First-principles data

Calculations on LaTiNbO6 (Cm) with r²SCAN yield a net spin moment of 0.00 Bohr magnetons per atom.
Calculations on TlC2O2 (Fmmm) with r2SCAN+rVV10 yield a net spin moment of 0.00 Bohr magnetons per atom.
Calculations on Co2FeTi (Fm-3m, cubic) with r²SCAN yield a net spin moment of 1.43 Bohr magnetons per atom.
With r²SCAN, we obtain for CuH2K (R-3m, rhombohedral) a net spin moment of 0.00 Bohr magnetons per atom.
Calculations on Ge5Pd3Yb2 (Ibam, orthorhombic) with r²SCAN yield a net spin moment of 0.00 Bohr magnetons per atom.
With r2SCAN+rVV10, we obtain for KMoO6V (Pnma, orthorhombic) a net spin moment of 0.00 Bohr magnetons per atom.
With r²SCAN, we obtain for Cr2Ti2CN3 (P4/mmm) a net spin moment of 0.00 Bohr magnetons per atom.
Calculations on C2ClSc3 (P-3m1, trigonal) with rev-vdW-DF2 yield a net spin moment of 0.00 Bohr magnetons per atom.
Calculations on CaAlAs (I4/mmm) with GGA-PBEsol yield a net spin moment of 0.00 Bohr magnetons per atom.
Calculations on Ba4KS12Ta3 (P1, triclinic) with r2SCAN+rVV10 yield a net spin moment of 0.00 Bohr magnetons per atom.
Calculations on AuO2Rb (Cmcm, orthorhombic) with r2SCAN+rVV10 yield a net spin moment of 0.00 Bohr magnetons per atom.
With r²SCAN, we obtain for N2SrTa (P2_1/m, monoclinic) a net spin moment of 0.00 Bohr magnetons per atom.
Calculations on Tl2PdCl6 (Fm-3m) with r2SCAN+rVV10 yield a net spin moment of 0.00 Bohr magnetons per atom.
Calculations on In(OH)F2 (Pnma) with r2SCAN+rVV10 yield a net spin moment of 0.00 Bohr magnetons per atom.
With r2SCAN+rVV10, we obtain for Zn4SbTe2Br (I-4) a net spin moment of 0.00 Bohr magnetons per atom.
Calculations on CaI3Rb (R-3c, rhombohedral) with r2SCAN+rVV10 yield a net spin moment of 0.00 Bohr magnetons per atom.